{"compound": "monoclinic HfO2", "space_group": "P21/c", "system": "carbon–vacancy defect pair (C_O–V_O), charge -1, spin 1/2, on the O site with 4 Hf at a mean 2.20 Å and the O site with 3 Hf at a mean 2.08 Å, about C1 symmetry, nucleus: Hf with 5 O at 2.06 to 2.30 Å and 1 C at 2.09 Å, 3.43 Å from the atom with the most spin", "method": "r²SCAN on HSE06 geometries", "local spin population from Voronoi analysis [electrons]": 0.146}